Simulation summary

r2SCAN molecular dynamics gives one impact of a neutral 15 eV Ar atom on free monolayer of h-BN (incident along the normal, on a line that passes 0.71 Å from B at the top and 0.73 Å from N at the top, slab at 0 K, depths below the host's highest atom, negative above it) (remark: one trajectory, not a mean) a depth coordinate of the projectile at time 1.3 fs of -3.44 Å, a depth coordinate of the projectile at time 8.9 fs of -2.79 Å, a depth coordinate of the projectile at time 16.6 fs of -2.15 Å, a depth coordinate of the projectile at time 26.4 fs of -1.48 Å, a depth coordinate of the projectile at time 28.2 fs of -1.39 Å and a depth coordinate of the projectile at time 65.7 fs of -1.34 Å. r2SCAN molecular dynamics gives one impact of a neutral 5 eV H atom on WSe2 (monolayer) (θ = 0°, impact parameters 0.51 Å to the topmost Se and 1.48 Å to W 1.7 Å below the top, T = 0 K, depth z positive into the slab from the highest host atom, z < 0 above it) (remark: one trajectory, not a mean) a depth coordinate of the projectile at time 0.3 fs of -3.11 Å, a depth coordinate of the projectile at time 2.3 fs of -2.48 Å, a depth coordinate of the projectile at time 4.3 fs of -1.85 Å, a depth coordinate of the projectile at time 6.4 fs of -1.22 Å, a depth coordinate of the projectile at time 7.8 fs of -0.90 Å and a depth coordinate of the projectile at time 9.3 fs of -0.90 Å. r2SCAN molecular dynamics gives one impact of a neutral 50 eV Ar atom on bare Mo(110) (incident along the normal, on a line that passes 1.56 Å from Mo at the top and 1.68 Å from Mo at the top, slab at 0 K, depths below the host's highest atom, negative above it) (remark: one trajectory, not a mean) a depth coordinate of the projectile at time 27.9 fs of -0.05 Å, a depth coordinate of the projectile at time 34.2 fs of 0.58 Å, a depth coordinate of the projectile at time 38.5 fs of 0.86 Å, a depth coordinate of the projectile at time 48.8 fs of 0.65 Å, a depth coordinate of the projectile at time 75.6 fs of -0.58 Å and a depth coordinate of the projectile at time 111.1 fs of -2.52 Å. r2SCAN molecular dynamics gives one impact of a neutral 50 eV Ar atom on α-quartz SiO2(0001) with 9.7 geminal silanols per nm², after 6.3 exchanges per nm² of OH for F (incident along the normal, on a line that passes 0.42 Å from F at the top and 1.70 Å from H 0.1 Å below the top, slab at 0 K, depths below the host's highest atom, negative above it) (remark: one trajectory, not a mean) a depth coordinate of the projectile at time 0.8 fs of -3.20 Å, a depth coordinate of the projectile at time 5 fs of -2.55 Å, a depth coordinate of the projectile at time 9.2 fs of -1.90 Å, a depth coordinate of the projectile at time 13.5 fs of -1.29 Å, a depth coordinate of the projectile at time 16.2 fs of -0.96 Å and a depth coordinate of the projectile at time 20.2 fs of -0.62 Å. r2SCAN molecular dynamics gives one impact of a neutral 50 eV Ar atom on bare Cu(111) (incident at 55° from the normal, on a line that passes 1.03 Å from Cu at the top and 1.82 Å from Cu at the top, slab at 0 K, depths below the host's highest atom, negative above it) (remark: one trajectory, not a mean) a depth coordinate of the projectile at time 0.8 fs of -3.83 Å, a depth coordinate of the projectile at time 5 fs of -3.46 Å, a depth coordinate of the projectile at time 9.2 fs of -3.09 Å, a depth coordinate of the projectile at time 13.4 fs of -2.71 Å, a depth coordinate of the projectile at time 17.6 fs of -2.34 Å and a depth coordinate of the projectile at time 21.8 fs of -1.98 Å. r2SCAN molecular dynamics predicts that one impact of a neutral 25 eV Br atom on Si(100)-(2×1):Br with one Br per dimer Si atom (along the normal, straight-in line passing 0.93 Å from Br (z = +2.1 Å) and 0.70 Å from Si (z = 0), z from the top, slab at 0 K, depth convention positive below the host's highest atom) (remark: one trajectory, not a mean) has a depth coordinate of the projectile at time 1.2 fs of -6.01 Å, a depth coordinate of the projectile at time 9.2 fs of -5.38 Å, a depth coordinate of the projectile at time 17.3 fs of -4.75 Å, a depth coordinate of the projectile at time 25.4 fs of -4.12 Å, a depth coordinate of the projectile at time 34.1 fs of -3.50 Å and a depth coordinate of the projectile at time 37 fs of -3.33 Å. r2SCAN molecular dynamics gives one impact of a neutral 25 eV H atom on bare (0001) surface of β-Si3N4 in a reconstructed form (target at 0 K, bombarded at normal incidence, line of incidence 1.78 Å from N (0.8 Å below the surface) and 0.46 Å from Si (1.9 Å below), depth zero at the highest host atom, negative on the vacuum side) (remark: one trajectory, not a mean) a depth coordinate of the projectile at time 5.2 fs of 1.43 Å, a depth coordinate of the projectile at time 6.2 fs of 1.46 Å, a depth coordinate of the projectile at time 10.2 fs of 1.20 Å, a depth coordinate of the projectile at time 15.2 fs of 0.39 Å, a depth coordinate of the projectile at time 20 fs of -0.81 Å and a depth coordinate of the projectile at time 23.8 fs of -1.83 Å. r2SCAN molecular dynamics gives one impact of a neutral 50 eV Ar atom on bare monoclinic HfO2(-111) (incident at 75° from the normal, on a line that passes 1.67 Å from Hf 0.9 Å below the top and 1.94 Å from O 0.4 Å below the top, slab at 0 K, depths below the host's highest atom, negative above it) (remark: one trajectory, not a mean) a depth coordinate of the projectile at time 0.8 fs of -3.15 Å, a depth coordinate of the projectile at time 5 fs of -2.98 Å, a depth coordinate of the projectile at time 9.2 fs of -2.81 Å, a depth coordinate of the projectile at time 13.4 fs of -2.64 Å, a depth coordinate of the projectile at time 17.6 fs of -2.47 Å and a depth coordinate of the projectile at time 21.7 fs of -2.30 Å. r2SCAN molecular dynamics predicts that one impact of a neutral 35 eV Ar atom on bare Ru(0001) (incident along the normal, aimed at a point 0.1 Å from the highest Ru atom, on a line that passes 0.10 Å from Ru at the top and 1.48 Å from Ru 2.0 Å below the top, slab at 0 K, depths below the host's highest atom, negative above it) (remark: one trajectory, not a mean) has a depth coordinate of the projectile at time 1 fs of -4.12 Å, a depth coordinate of the projectile at time 6 fs of -3.47 Å, a depth coordinate of the projectile at time 11 fs of -2.82 Å, a depth coordinate of the projectile at time 16 fs of -2.17 Å, a depth coordinate of the projectile at time 21.4 fs of -1.53 Å and a depth coordinate of the projectile at time 25.1 fs of -1.29 Å.